{"formula": "Sc4PtNi3", "sg": "R-3m, #166", "case": "(11-20) surface plane, 11.2 Å thin film", "xc": "DFT-r2SCAN", "electronic DOS in a window of about ±0.2 eV centered on the Fermi energy [states/eV per atom]": 0.649}
{"formula": "Mg2TiAu3", "sg": "P4/mmm, #123", "xc": "DFT-PBEsol", "electronic DOS in a window of about ±0.2 eV centered on the Fermi energy [states/eV per atom]": 0.527, "spin polarization near the Fermi level [%]": 16.17, "maximum local spin moment [μ_B]": 0.632}
{"formula": "Pd5Au", "sg": "Cmmm, #65", "case": "(010) surface plane, 11.7 Å thin film", "xc": "DFT-PBEsol", "electronic DOS in a window of about ±0.2 eV centered on the Fermi energy [states/eV per atom]": 1.742}
{"formula": "Ta4NbW", "sg": "P4/mmm, #123", "case": "(110) surface plane, 6.9 Å thin film", "xc": "DFT-PBEsol", "electronic DOS in a window of about ±0.2 eV centered on the Fermi energy [states/eV per atom]": 1.042}
{"formula": "RuIrCo3", "case": "film with its surfaces parallel to the (010) planes, film thickness ~7 Å, plane indexed on the ordered lattice, Mn replacing the outermost Co atoms", "xc": "DFT-PBEsol", "remark": "doubtful", "electronic DOS in a window of about ±0.2 eV centered on the Fermi energy [states/eV per atom]": 1.364, "spin polarization near the Fermi level [%]": 5.33, "maximum local spin moment [μ_B]": 3.134}
{"formula": "RhAl8", "sg": "I4/mmm", "case": "(101) surface, 10.7 Å film", "xc": "DFT-r2SCAN", "electronic DOS in a window of about ±0.2 eV centered on the Fermi energy [states/eV per atom]": 0.387}
{"formula": "FeCo5Al4", "case": "(110) film, about 8 Å thick, with Sn for the outermost Al", "xc": "DFT-r2SCAN", "electronic DOS in a window of about ±0.2 eV centered on the Fermi energy [states/eV per atom]": 0.419, "spin polarization near the Fermi level [%]": -2.15, "maximum local spin moment [μ_B]": 3.039}
{"formula": "CoCuAl", "sg": "P21/m, #11", "case": "(100) surface plane, 15.4 Å thin film", "xc": "DFT (LDA)", "electronic DOS in a window of about ±0.2 eV centered on the Fermi energy [states/eV per atom]": 0.992, "spin polarization near the Fermi level [%]": -56.56, "maximum local spin moment [μ_B]": 1.262}
{"formula": "NbRu5Si4", "sg": "P4/mmm", "case": "(101) surface, 8.6 Å film", "xc": "TM", "remark": "doubtful", "electronic DOS in a window of about ±0.2 eV centered on the Fermi energy [states/eV per atom]": 0.520}
{"formula": "NbNi3", "sg": "R-3m, #166", "case": "(0001) surface plane, 19.2 Å thin film", "xc": "EV93", "electronic DOS in a window of about ±0.2 eV centered on the Fermi energy [states/eV per atom]": 0.541}
{"formula": "SrRhGe3", "sg": "I4mm, #107", "case": "(100) surface plane, 6.6 Å thin film", "xc": "r2SCAN+SOC", "electronic DOS in a window of about ±0.2 eV centered on the Fermi energy [states/eV per atom]": 0.478}
{"formula": "BaAuIn3", "sg": "I4mm", "case": "(100) surface, 9.5 Å film", "xc": "v2-sregTM", "electronic DOS in a window of about ±0.2 eV centered on the Fermi energy [states/eV per atom]": 0.625}
{"formula": "Te", "sg": "Pm-3m, #221", "case": "(001) surface plane, 16.2 Å thin film", "xc": "mBEEF", "electronic DOS in a window of about ±0.2 eV centered on the Fermi energy [states/eV per atom]": 0.614}
{"formula": "V7Si", "sg": "I4/mmm, #139", "case": "(100) surface plane, 10.5 Å thin film", "xc": "DFT-PBEsol", "electronic DOS in a window of about ±0.2 eV centered on the Fermi energy [states/eV per atom]": 1.307}
{"formula": "Ag2In", "case": "film with its surfaces parallel to the (101) planes, ≈8-Å-thick layer, film plane {610} in the underlying cubic frame, outermost In exchanged for Au", "xc": "BEEF-vdW", "electronic DOS in a window of about ±0.2 eV centered on the Fermi energy [states/eV per atom]": 0.316}
{"formula": "Mg2Zn2Al", "case": "film with its surfaces parallel to the (100) planes, ≈13-Å-thick layer, indices in the ordered crystal's lattice basis", "xc": "DFT-r2SCAN", "electronic DOS in a window of about ±0.2 eV centered on the Fermi energy [states/eV per atom]": 0.406}
{"formula": "LaGaSe2", "sg": "Cmcm, #63", "xc": "TASK", "electronic DOS in a window of about ±0.2 eV centered on the Fermi energy [states/eV per atom]": 0.120}
{"formula": "AuSn5P4", "sg": "I4/mmm, #139", "case": "(110) surface plane, 11.1 Å thin film", "xc": "rev-vdW-DF2", "electronic DOS in a window of about ±0.2 eV centered on the Fermi energy [states/eV per atom]": 0.417}
{"formula": "Zr2Ge", "case": "film with its surfaces parallel to the (101) planes, ca. 10 Å thick, outermost germanium exchanged for silicon", "xc": "DFT-r2SCAN", "electronic DOS in a window of about ±0.2 eV centered on the Fermi energy [states/eV per atom]": 0.709}
{"formula": "HfZrCS", "sg": "R3m", "xc": "DFT-r2SCAN", "electronic DOS in a window of about ±0.2 eV centered on the Fermi energy [states/eV per atom]": 0.095}
{"formula": "orthorhombic MnNiGe", "case": "(010) surface plane, 7.3 Å thin film", "xc": "DFT-PBEsol", "remark": "doubtful", "electronic DOS in a window of about ±0.2 eV centered on the Fermi energy [states/eV per atom]": 0.707}
{"formula": "TiTa8", "sg": "I4/mmm, #139", "xc": "DFT-HSE06", "electronic DOS in a window of about ±0.2 eV centered on the Fermi energy [states/eV per atom]": 1.255}
{"formula": "Ti2Se", "sg": "C2/m", "case": "(100) surface, 6.9 Å film", "xc": "r2SCAN+SOC", "electronic DOS in a window of about ±0.2 eV centered on the Fermi energy [states/eV per atom]": 1.170}
{"formula": "BaMg2Ga6", "sg": "Immm, #71", "case": "(100) surface plane, 4.3 Å thin film", "xc": "DFT-PBEsol", "electronic DOS in a window of about ±0.2 eV centered on the Fermi energy [states/eV per atom]": 0.344}